First-principles data

Task: estimate the r2SCAN meta-GGA result for the point defect V_Yb[0] (12-fold site) in YbSi3 (ytterbium silicide) (No. 139) (Yb-rich case, periodic cell with 64 atoms).
Answer: defect formation enthalpy ΔH_f 3.1 eV

Q: What does HSE06 hybrid DFT give for a slab model of the (110) surface of intermetallic ScPt2In (about 9 Å thick, with aluminum in place of the outermost indium)?
A: The vacuum work function is 4.2 eV.